Simulation summary

[r2SCAN+rVV10] Fr2PbI2Cl2 [I4/mmm]: in-plane (ab) hole effective mass = 0.43 m₀